Simulation summary

When LaLuCu2O2Te2 (P4mm) is calculated with PBEsol, the lowest optical phonon at the zone centre (negative if imaginary) is 48.17 cm⁻¹.

When orthorhombic Mg5OSe4 (Immm) is calculated with MACE-MPA-0 (machine-learned potential), the lowest optical phonon at the zone centre (negative if imaginary) is -227.2 cm⁻¹.

When cubic HfRuIrAl (F-43m) (uniaxial [111] strain of +1%) is calculated with MACE-MPA-0 (machine-learned potential), the lowest optical phonon at the zone centre (negative if imaginary) is 153.9 cm⁻¹.

When LaRh2B2O (I4/mmm) (+3% shear strain between [110] and [001]) is calculated with PBEsol, the lowest optical phonon at the zone centre (negative if imaginary) is 114.8 cm⁻¹.

When MoPt2-type VNi2 is calculated with r²SCAN, the lowest optical phonon at the zone centre (negative if imaginary) is 188.4 cm⁻¹.

We ran PBEsol on cubic BaCa2Mg (Fm-3m) and found that its lowest optical phonon at the zone centre (negative if imaginary) is 104.4 cm⁻¹ and its electrons' mean free path at 300 K is 8.742 nm.

When hexagonal Sr2NiCuSb2 (P-6m2) (ε_biax = +2.4% in the (0001) plane, all other strains zero) is calculated with r²SCAN, the lowest optical phonon at the zone centre (negative if imaginary) is 58.34 cm⁻¹.

When orthorhombic ZrBiSe (Immm) is calculated with HSE06, the lowest optical phonon at the zone centre (negative if imaginary) is 45.39 cm⁻¹.

When stannite Cu2ZnSiTe4 (I-42m) (under biaxial strain of -2.4% in the (100) plane) is calculated with PET-OMat-S+D3(BJ) (machine-learned potential), the lowest optical phonon at the zone centre (negative if imaginary) is 41.09 cm⁻¹.

We ran rev-vdW-DF2 on monoclinic PtSnSeS2 (C2/m) and found that its lowest optical phonon at the zone centre (negative if imaginary) is 25.59 cm⁻¹.

We ran r²SCAN on rhombohedral MgCdHg3S5 (R3m) (under biaxial strain of -3% in the (10-10) plane) and found that its lowest optical phonon at the zone centre (negative if imaginary) is 15.72 cm⁻¹.

When MgPt6Cu (Fm-3m) is calculated with HSE06, the lowest optical phonon at the zone centre (negative if imaginary) is 81.39 cm⁻¹.

We ran HSE06 on tetragonal CaIrRuSi2 (I-4m2) and found that its lowest optical phonon at the zone centre (negative if imaginary) is 165.8 cm⁻¹.

When monoclinic CsKBe2Br6 (Cm) is calculated with PBEsol, the lowest optical phonon at the zone centre (negative if imaginary) is 10.36 cm⁻¹, the mean electronic relative permittivity is 2.980 and the long-wavelength refractive index (mean over directions) is 1.726.

We ran PBEsol on rhombohedral AlNiF6 (R-3) (lattice parameters set to CrNiF6 values) and found that its lowest optical phonon at the zone centre (negative if imaginary) is 119.9 cm⁻¹.

When orthorhombic ScIrGa2 (Cmcm) (uniaxial [010] strain of -3%) is calculated with r²SCAN, the lowest optical phonon at the zone centre (negative if imaginary) is 76.54 cm⁻¹.